Ag₄Cu (110) surface in P4/mmm, no. 123, 8.0 Å thick layer by DFT-PBEsol => work function 4.42 eV
LiC₂HO₂ (010) surface in P1̄, no. 2, 14.1 Å thick layer by vdW-DF-C09 => electron affinity 3.27 eV